Computed values

A neutral Zr antisite on the Hf site (next to 3 C and 3 N) in monoclinic Hf3Zr3CN3 in Cm (30-atom host supercell, chemical potentials taken from the elemental phases) was studied in PET-MAD-S 1.6 (machine-learned potential), where its formation enthalpy equals 0.00 eV. A neutral Y vacancy (10-fold site) in tetragonal Y4CSn2 in I4/mmm (35-atom host supercell, chemical potentials taken from the elemental phases) was studied in PBEsol, where its formation enthalpy equals 3.72 eV. Neutral B in an interstitial position in monoclinic Mg6ZnGa intermetallic in C2/m (32-atom host supercell, chemical potentials taken from the elemental phases) was studied in PBEsol, where its formation enthalpy equals 1.03 eV. Within BEEF-vdW, a neutral C vacancy in trigonal V2W3CN4 in P3m1 (40-atom host supercell, chemical potentials taken from the elemental phases) (remark: doubtful: it includes the strain energy of another functional's geometry) is found to have a formation enthalpy of 2.24 eV. Within PBEsol, a neutral Bi vacancy in hexagonal Sc4GaC2Bi in P-6m2 (32-atom host supercell, chemical potentials taken from the elemental phases) is found to have a formation enthalpy of 1.43 eV. Neutral C in an interstitial position in cubic Ti6PtIn intermetallic in Pm-3 (32-atom host supercell, chemical potentials taken from the elemental phases) was studied in r2SCAN+D3(BJ)-ATM (remark: doubtful: it includes the strain energy of another functional's geometry), where its formation enthalpy equals 0.53 eV. Within HSE06, a neutral Zr antisite on the Co site (site 1 of 4) in monoclinic Zr3Co8Ni intermetallic in Cm (36-atom host supercell, chemical potentials taken from the elemental phases) (remark: doubtful: it includes the strain energy of another functional's geometry) is found to have a formation enthalpy of 1.26 eV. Within SevenNet-0+D3(BJ) (machine-learned potential), a neutral Se vacancy (next to 1 Cd, 2 Hg and 1 Zn) in monoclinic ordered Cd0.25Hg0.25Zn0.5Se in Pm (32-atom host supercell, chemical potentials taken from the elemental phases) is found to have a formation enthalpy of 1.14 eV. A neutral P antisite on the Pd site (4-fold site) in tetragonal lanthanum palladium gold phosphide La2Pd3AuP4 in P-4m2 (40-atom host supercell, chemical potentials taken from the elemental phases) was studied in vdW-DF3-opt2 (remark: doubtful: it includes the strain energy of another functional's geometry), where its formation enthalpy equals 2.06 eV. A neutral Ni-on-Zn antisite (next to 1 Ni, 2 Y and 9 Zn) in YNiZn11 in P-1 (26-atom cell, from the pure elements) was studied in PET-OMat-S (machine-learned potential), where its formation enthalpy equals -0.24 eV. Within MACE-MPA-0 (machine-learned potential), a neutral Ag vacancy in cubic AgCu4In intermetallic in F-43m (24-atom host supercell, chemical potentials taken from the elemental phases) is found to have a formation enthalpy of 0.78 eV. Within HSE06, neutral N in an interstitial position in tetragonal Sc2Cu2Bi intermetallic in P4/mbm (30-atom host supercell, chemical potentials taken from the elemental phases) (remark: doubtful: it includes the strain energy of another functional's geometry) is found to have a formation enthalpy of -1.61 eV. A neutral Au vacancy in Zr2AuAl3 in R-3m (48-atom cell, from the pure elements) was studied in r²SCAN, where its formation enthalpy equals 3.04 eV. Within r2SCAN+D3(BJ)-ATM, a neutral O vacancy (next to 1 Nb and 1 Sc) in Ba4ScNb3O12 in Im-3m (40-atom cell, from the pure elements) is found to have a formation enthalpy of 6.86 eV. Neutral C in an interstitial position in tetragonal barium gold silicide BaAu3Si in I4mm (25-atom host supercell, chemical potentials taken from the elemental phases) was studied in SevenNet-0 (machine-learned potential), where its formation enthalpy equals 3.91 eV. Within r²SCAN, a neutral Sr vacancy in rhombohedral Sr3Rh2Cu intermetallic in R-3c (24-atom host supercell, chemical potentials taken from the elemental phases) is found to have a formation enthalpy of 2.13 eV. Within MACE-MPA-0 (machine-learned potential), a neutral Nb vacancy in Nb2Pd9Zn in P4/mmm (24-atom cell, from the pure elements) is found to have a formation enthalpy of 2.09 eV. Within WC, a neutral Ca vacancy (4-fold site) in Ca3NbN3 in Cmcm (28-atom cell, from the pure elements) (remark: doubtful: it includes the strain energy of another functional's geometry) is found to have a formation enthalpy of 4.17 eV. Within r2SCAN+SOC, a neutral Ga vacancy in cubic Rh7Ga intermetallic in Fm-3m (in the gallium-rich limit, using a cell of 32 atoms) is found to have a formation enthalpy of 3.18 eV. The neutral Sn self-interstitial in trigonal Zr6PdSn2 intermetallic in P31m (27-atom host supercell, chemical potentials taken from the elemental phases) was studied in LDA (remark: doubtful: it includes the strain energy of another functional's geometry), where its formation enthalpy equals 0.28 eV. A neutral H vacancy (next to 6 H and 3 Lu) in LuH3 in P-3c1 (24-atom cell, H-rich) was studied in HSE06 (remark: doubtful: it includes the strain energy of another functional's geometry), where its formation enthalpy equals 1.04 eV. Within HSE06, a neutral Ag vacancy (site 2 of 3) in monoclinic silver fluoride Ag5F6 in C2/m (in the silver-rich limit, using a cell of 33 atoms) (remark: doubtful: it includes the strain energy of another functional's geometry) is found to have a formation enthalpy of 0.79 eV. A neutral H interstitial in HfTaTi2Se8 in Cm (36-atom cell, from the pure elements) was studied in r²SCAN (remark: doubtful: it includes the strain energy of another functional's geometry), where its formation enthalpy equals 1.05 eV. Within PET-OMAD-S (machine-learned potential), neutral C in an interstitial position in monoclinic YCu4Ga8 intermetallic in C2/m (26-atom host supercell, chemical potentials taken from the elemental phases) is found to have a formation enthalpy of 2.03 eV. A neutral Ni vacancy (site 4 of 7) in orthorhombic CoPdNi14 intermetallic in Amm2 (48-atom host supercell, chemical potentials taken from the elemental phases) was studied in PET-OMat-S (machine-learned potential), where its formation enthalpy equals 1.34 eV. A neutral In vacancy in ZrInSn in Cmcm (36-atom cell, from the pure elements) was studied in GAM (remark: doubtful: it includes the strain energy of another functional's geometry), where its formation enthalpy equals 1.54 eV. Within PBEsol, a neutral Ni vacancy (14-fold site) in tetragonal IrCoNi2Al4 intermetallic in I4mm (32-atom host supercell, chemical potentials taken from the elemental phases) is found to have a formation enthalpy of 1.20 eV. Within PBEsol, a neutral O vacancy in tetragonal lanthanum nickel oxide LaNi2O4 in I4_1/a (28-atom host supercell, chemical potentials taken from the elemental phases) (remark: doubtful) is found to have a formation enthalpy of 3.15 eV. Within r2SCAN+D3(BJ)-ATM, a neutral Ti vacancy (8-fold site) in monoclinic Ti3Bi intermetallic in C2 (in the titanium-rich limit, using a cell of 32 atoms) (remark: doubtful: it includes the strain energy of another functional's geometry) is found to have a formation enthalpy of 1.17 eV. Within optB88-vdW, a neutral Te vacancy (site 4 of 6) in monoclinic magnesium cadmium zinc telluride MgCd2Zn3Te6 in Pm (24-atom host supercell, chemical potentials taken from the elemental phases) (remark: doubtful: it includes the strain energy of another functional's geometry) is found to have a formation enthalpy of 2.29 eV. Within LDA, a neutral Mo vacancy (13-fold site) in trigonal hafnium molybdenum germanide Hf5Mo5Ge6 in P321 (32-atom host supercell, chemical potentials taken from the elemental phases) (remark: doubtful: it includes the strain energy of another functional's geometry) is found to have a formation enthalpy of 1.34 eV. A neutral Nb vacancy in NbPd6Zn in P4/mmm (32-atom cell, from the pure elements) was studied in HSE06 (remark: doubtful: it includes the strain energy of another functional's geometry), where its formation enthalpy equals 4.24 eV.